When the reaction O-H* + RuO4 → O-RuO3(OH)* on hydroxylated monoclinic HfO2(-111) slab with a terminal OH density of 2.3 nm⁻² and a bridging OH density of 2.3 nm⁻² (at a gas pressure of 10 Pa, in a 1.31 nm² simulation cell) is calculated with transition-state theory on ωB97M-V//r2SCAN+rVV10 (remark: r2SCAN+rVV10 missed its lab check on sticking probabilities; a lower path may exist; its electronic state is in doubt; other bonds change too; the adsorbed and transition states count from slightly different forms of the surface; the product can fall back, so it assumes a further step that takes 1 s; the reference surface relaxed to a lower form; the surface rearranged as it relaxed), the log10(net TOF / s⁻¹) at 150 °C, without competing reactions is -7.1, the log10(net TOF / s⁻¹) at 250 °C, without competing reactions is -8.3, the log10(net TOF / s⁻¹) at 350 °C, without competing reactions is -9.2 and the log10(net TOF / s⁻¹) at 450 °C, without competing reactions is -9.8.

When the reaction MoCl5 → MoCl4* + Cl* at a full inhibitor layer of ethanol (bound by EtOH + OH* → C2H5O* + H2O; 3.4 per nm²), less one molecule per cell, on amorphous WO3 with 4.1 OH/nm² (model of the native oxide on W) (in-plane cell area 1.46 nm²) is calculated with r2SCAN+rVV10 (remark: one patch of a glass that a learned potential made), the atoms-in-molecules (AIM) charge of the reacting W atom at the transition state is 2.99 e, the atoms-in-molecules (AIM) charge of the reacting O atom at the transition state is -1.02 e, the atoms-in-molecules (AIM) charge of the reacting Mo atom at the transition state is 2.21 e and the atoms-in-molecules (AIM) charge of the reacting Cl atom at the transition state is -0.56 e.

When the reaction O-H* + AlMe3 → O-AlMe2* + CH4 (AlMe3 = trimethylaluminium) on disordered RuO2 layer on Ru(0001), with 3.8 OH per nm² (a model of ruthenium's native oxide) (1.57 nm² cell) is calculated with RPBE//r2SCAN+rVV10 (remark: r2SCAN+rVV10 missed its lab check on barriers; a higher saddle may lie on the way; its electronic state is in doubt; one patch of a glass that a learned potential made; the reference surface relaxed to a lower form), the apparent barrier (transition state vs. separated reactants) is -0.39 eV.

We ran transition-state theory on optB88-vdW//r2SCAN+rVV10 on the reaction Ru(acac)2(CO)2 → Ru(acac)2(CO)* + CO (Ru(acac)2(CO)2 = bis(acetylacetonato)dicarbonylruthenium) on amorphous Al2O3 with 7.2 OH per nm² (2.22 nm² cell, gas at 10 Pa) (remark: r2SCAN+rVV10 missed its lab check on sticking probabilities; a higher saddle may lie on the way; an unconfirmed saddle; an upper limit; one patch of a glass that a learned potential made; the slab has a lower form; with estimated vibrations) and found that its log10 k_fwd (k_fwd in s⁻¹, adsorbed reactant) at 250 °C is -5.5.